{"formula": "amorphous As2Se3", "case": "one He atom, at one cell's lowest site, centred 3.1 Å from the nearest atom of the undisturbed glass, closest contact He to As 3.20 Å, at rest", "xc": "r2SCAN+rVV10", "remark": "a learned potential made the glass", "Bader charge of He [e]": -0.02, "largest displacement of an atom of the glass [Å]": 0.26, "strain energy of the glass [eV]": 0.01}
{"formula": "amorphous InZnO_x (In/Zn = 1/1)", "case": "In atom (bonded to 5 O; 3.65 Å from the defect) at an O vacancy (charge +2; the missing O was bonded to 2 In and 2 Zn; nearest metals In at 2.2 Å, Zn at 2.3 Å, Zn at 2.5 Å, In at 2.7 Å and Zn at 2.9 Å)", "xc": "LAK on r2SCAN geometries", "remark": "such values missed their lab check, which had only other elements; a learned potential made the glass; includes a lasting rearrangement of the glass", "quadrupole coupling C_Q of ¹¹⁵In [MHz]": 340}
{"formula": "monolayer HfSe2 on a polar monolayer of α-In2Se3-type In2S3", "case": "1×1 on 1×1 cells, the polar layer strained to fit, the polar layer's dipole towards HfSe2, which lies on its fourfold side", "xc": "r2SCAN+rVV10", "remark": "not checked against measurements", "electrostatic potential step (vacuum above minus below) [V]": 1.679}
{"formula": "Mg/Ta co-substituted Pca2₁ ZrO2 (Mg on 6.25% of cation sites, Ta on 12.5% of cation sites)", "case": "σ = 0, Zr26Ta4Mg2O64 SQS (one configuration), lowest path found for P reversal of 32 f.u., no constraint on the path", "xc": "HSE06 on r2SCAN+rVV10 geometries", "calculated band gap (at the transition state) [eV]": 5.2}